Calculated properties

RPBE gives Pd₃Au/Ir(111) under +1% strain a d-band center of -2.17 eV, a minimum exchange energy with the second layer of 1.14 eV and a deviation of OH above the scaling line of 0.09 eV. DFT-r2SCAN predicts that the (111) surface of MgHg (Pm-3m) has an electron work function of 3.89 eV. r²SCAN+rVV10 predicts that U₂V₂O₁₁ (C2/m) has an enthalpy of formation of -2.82 eV/atom. r²SCAN+U gives a neutral O vacancy in Ag6Cr2O9 (Fm-3m) (O-rich) an E_f of -0.32 eV. PBEsol predicts that InAs: the InAs(110) surface with 1 O and 2 S added, structure 7329e6 has an E − E_start of 0.11 eV. r²SCAN+rVV10 gives Tl₂HgSnS₄ (I-42m) a net spin moment of 0.00 μB/atom. DFT-r2SCAN gives the (210) surface plane of LiSr₂Pt (Fm-3m) a specific surface energy of 0.24 J/m². r²SCAN+rVV10 gives Ag₃ICl₂ (Cmcm) a D_calc of 6.15 g/cc, a signed distance to the hull of all other phases (positive above) of 15 meV per atom and an E_coh of 2.79 eV/atom.